DFT results

1. BaSrBi [I4/mmm, #139], biaxially strained by +2% in the (001) plane, cell otherwise fixed: PBE+rVV10L calculated band gap 0.00 eV
2. cubic CeO2: HSE06 calculated band gap 3.42 eV; vs experiment: band gap = 3.19 eV